First-principles data

Q: What does r2SCAN+rVV10 give for gamma-S₃O₉(120) surface?
A: The specific surface energy is 0.12 J/m^2.

Task: estimate the r2SCAN result for rock-salt CaO(100) surface.
Answer: specific surface energy 0.79 J/m^2
Experiment gives CaO (Fm-3m) a mean surface energy of 1.3 J/m².

Task: estimate the r2SCAN result for the (010) surface of ScAl7N8 (Cm).
Answer: specific surface energy 3.23 J/m^2

Task: estimate the r2SCAN result for GaIr₂SrSi(112) surface (P4/nmm).
Answer: specific surface energy 1.30 J/m^2

Task: estimate the r2SCAN result for InCdPS(01-18) surface (R3m).
Answer: specific surface energy 0.60 J/m^2

Task: estimate the r2SCAN result for the (101) surface of LaFeGe3 (I4mm).
Answer: specific surface energy 1.16 J/m^2

Task: estimate the r2SCAN+rVV10 result for the (11-22) surface of Hf5Sn3 (P63/mcm).
Answer: specific surface energy 1.82 J/m^2

Q: What does r2SCAN give for the (111) surface of brannerite-type MgV2O6 (C2/m)?
A: The specific surface energy is 0.74 J/m^2.

Q: What does r2SCAN+rVV10 give for Cd₅TeS₄(001) surface (I-4m2)?
A: The specific surface energy is 0.58 J/m^2.

Q: What does r2SCAN give for V₃Ti₂C₄(001) surface (C2/m)?
A: The specific surface energy is 2.38 J/m^2.

Q: What does r2SCAN+rVV10 give for SnZrSe₄(10-14) surface (P-3m1)?
A: The specific surface energy is 0.49 J/m^2.

Task: estimate the r2SCAN+rVV10 result for the (132) surface of CaZrSi2O7 (C2).
Answer: specific surface energy 1.58 J/m^2

Q: What does r2SCAN give for the (120) surface of MgCdSe2 (Pna21)?
A: The specific surface energy is 0.41 J/m^2.

Task: estimate the r2SCAN+rVV10 result for D019 InTi₃(30-31) surface (P6₃/mmc).
Answer: specific surface energy 1.96 J/m^2

Q: What does r2SCAN+rVV10 give for Ge₄TeSe₃(10-11) surface (R3m) (remark: may be polar)?
A: The specific surface energy is 0.35 J/m^2.

Q: What does r2SCAN give for LaBa₂SbO₆(01-12) surface (R-3)?
A: The specific surface energy is 0.98 J/m^2.

Q: What does r2SCAN give for PtNdGe(110) surface (I4₁md)?
A: The specific surface energy is 1.14 J/m^2.

Task: estimate the r2SCAN result for ZrCe₃O₈(203) surface (P4/mmm).
Answer: specific surface energy 0.91 J/m^2

Task: estimate the r2SCAN+rVV10 result for Ga₄GeSb₂Se(102) surface (I-42m).
Answer: specific surface energy 0.70 J/m^2

Task: estimate the r2SCAN result for Rb₂SiAs₂(110) surface (Ibam).
Answer: specific surface energy 0.20 J/m^2

Q: What does r2SCAN give for the (10-10) surface of BaGeSi3O9 (P-6c2) (remark: may be polar)?
A: The specific surface energy is 1.47 J/m^2.

Task: estimate the r2SCAN+rVV10 result for the (201) surface of Ba2Ag2Sn (C2/c).
Answer: specific surface energy 0.74 J/m^2

Q: What does r2SCAN give for Mo₃Y₂Ge₄(110) surface (P2₁/c)?
A: The specific surface energy is 1.72 J/m^2.

Task: estimate the r2SCAN result for the (01-18) surface of HgCdSeS (R3m).
Answer: specific surface energy 0.30 J/m^2